DFT results

r²SCAN+rVV10 predicts that Cd-substituted wurtzite ZnS (8.33% cation-site substitution) (fully relaxed, one Zn44Cd4S48 SQS, uniform switching through the layered hexagonal (P6_3/mmc) structure) (remark: not checked against measurements) has a ferroelectric switching barrier of 333.6 meV per formula unit, a ΔE(reversed − initial), same dopant site occupancy of 0.0 meV per formula unit and a ½ΔP on switching, c-axis component of 63.1 μC cm⁻².
r²SCAN+rVV10 predicts that wurtzite ZnS with Cd on 25% of the cation sites (stress-free, one quasi-random Zn36Cd12S48 cell, uniform polarization reversal through the layered hexagonal structure) (remark: not checked against measurements) has a ferroelectric switching barrier of 303.6 meV per formula unit, a ΔE(reversed − initial), same dopant site occupancy of 0.3 meV per formula unit and a ½ΔP on switching, c-axis component of 61.1 μC cm⁻².